First-principles data

According to r2SCAN+rVV10 with HSE06 band edges, C2/c Ba2ZnO3(001) on Fm-3m BaO(100) has an E_v(film) - E_v(substrate) of -0.675 eV and an E_c(film) - E_c(substrate) of 0.567 eV.

According to r2SCAN+rVV10 with HSE06 band edges, monoclinic lanthanum tantalate (100)/rhombohedral BiAlO3(11-20) has an E_v(film) - E_v(substrate) of -0.828 eV and an E_c(film) - E_c(substrate) of 0.491 eV.

According to r2SCAN+rVV10 with HSE06 band edges, rhombohedral RbNdSe2(10-14)/cubic germanium telluride (110), lattice match 2 (remark: 4f levels left out) has an E_v(film) - E_v(substrate) of -1.25 eV and an E_c(film) - E_c(substrate) of 0.973 eV.

According to r2SCAN+rVV10, Pnma SrNbO3(100) on F-43m AlAs(110) has a shortest distance across the interface of 1.80 Å and an interfacial dipole of -1.63 eV.

According to r2SCAN+rVV10, the hexagonal zinc(0001)/rhombohedral NaRhO2(0001) interface (remark: this method failed a lab check: work of separation) has a work of separation per unit area of 0.737 J/m2.

At the r2SCAN+rVV10 level, the orthorhombic Y4C5(010)/cubic cesium chloride (110) interface shows a shortest distance across the interface of 2.74 Å.

At the r2SCAN+rVV10 level, P63/mmc WS2(0001) on F-43m SiC(110), fit 3 shows a work of separation per unit area of 0.356 J/m2, a shortest distance across the interface of 3.16 Å and an interfacial dipole of -0.0672 eV.

At the r2SCAN+rVV10 with HSE06 band edges level, Fm-3m Cu(100) on P63/mmc Sc2O2S(0001) (remark: this method failed a lab check: a barrier's change between two metals on one substrate) shows a φ_Bn of 0.979 eV and a φ_Bp of 2.26 eV.